Computed values

* Sr2HgAsSb in Cmc21: DFT-r2SCAN atomic volume 31.3 Å3/atom
* Na3AlF6 in P21/c, Pb substituting for Al, 1 in 4: DFT-HSE06 a 5.472 Å, b 5.727 Å, c 9.703 Å, ⟨dNN⟩ (dopant site, 6-fold coordination) 2.204 Å, relative change in mean atomic volume 6.551 %
* Co3Zn in R-3m, (11-20) slab, t_film = 7.5 Å: DFT-HSE06 computed VBM–CBM gap 0.00 eV
* H2MnP2O7 in C2/c, Ge substituting for P, 1 in 8: r2SCAN+rVV10 total spin moment ms of the cell 19 μ_B, maximum site-projected spin moment 4.316 μ_B
* Mg2GeO4 in Pbam, (110) surface, 8.9 Å film: MS-PBEl surface energy 1.66 J/m^2
* Hf2NiCu3Al2 in P3m1: vdW-DF (remark: doubtful: it includes the strain energy of another functional's geometry) heat of formation -0.36 eV per atom
* Sr3Ir2Ga4 in C2/m: DFT-r2SCAN B0 53 GPa
* MgLa3Al2 in P-3m1, (10-10) slab, t_film = 9.3 Å: r2SCAN+D4 WF 3.21 eV
* Ti3Cr2C2N3 in R-3m, neutral nitrogen vacancy defect (next to 3 Cr and 3 Ti), supercell size: 40 atoms, reference: pure elements: DFT-PBEsol (remark: doubtful) ΔEf 1.01 eV
* Mg6Pt5Ag in P2/m, (0 0 1) slab, t_film = 20.5 Å: vdW-DF3-opt2 computed VBM–CBM gap 0.00 eV
* BaAu2InSn in P4/nmm: DFT-r2SCAN atomic volume 26.6 Å3/atom
* IrTe5, (010) film, about 8 Å thick: DFT-r2SCAN DOS near EF (about ±0.2 eV) 0.612 states/eV per atom
* MgIn2Ga in I-4m2, (1 1 0) slab, t_film = 4.4 Å: DFT-PBEsol surface energy 0.66 J/m^2
* ordered Zn0.25Cd0.25Hg0.5Te in P-42m: DFT-HSE06 computed VBM–CBM gap 0.81 eV
* Pb2CdO2I2 in C2/m, ultrathin sheet, number of layers: 1: DFT-HSE06 conduction band minimum below the vacuum level 2.75 eV
* BaAgAuF12 in Pmm2: r2SCAN+D3(BJ) electron band mass 1.21 mₑ